At the PBE+D3(BJ) level, SnGeS2Te2 [Pm] (at 3 GPa) (remark: doubtful) shows a unit-cell edge length a of 6.012 Å, a unit cell dimension b of 3.628 Å, a lattice constant c of 6.259 Å, a mean nearest-neighbour (NN) spacing of 2.623 Å and a minimum first-shell coordination distance d_min of S of 2.398 Å.
According to PBE+D3(BJ), tetragonal CaSe2 [I4/mmm] (uniaxial strain ∥ [001]: +1%) has a unit-cell edge length a of 3.903 Å, a lattice constant c of 10.00 Å, a theoretical density of 4.318 g cm⁻³, a mean nearest-neighbour (NN) spacing of 2.648 Å, a minimum first-shell coordination distance d_min of Se of 2.461 Å and a longest center-to-vertex distance in the Se coordination polyhedron of 2.461 Å.
According to PBEsol, rhombohedral Ni2Cu3 [R-3m] (uniaxial strain ∥ [0001]: +2%) has a unit-cell edge length a of 2.470 Å, a lattice constant c of 31.15 Å, a theoretical density of 9.325 g cm⁻³, a mean nearest-neighbour (NN) spacing of 2.470 Å, a minimum first-shell coordination distance d_min of Cu of 2.470 Å and a longest center-to-vertex distance in the Cu coordination polyhedron of 2.556 Å.
According to LDA, tetragonal ordered Hf0.5Zr0.5C [P4/mmm] has a unit-cell edge length a of 3.262 Å, a lattice constant c of 4.612 Å, a theoretical density of 9.937 g cm⁻³, a mean nearest-neighbour (NN) spacing of 2.306 Å, a minimum first-shell coordination distance d_min of Hf of 2.306 Å and a longest center-to-vertex distance in the Hf coordination polyhedron of 2.307 Å.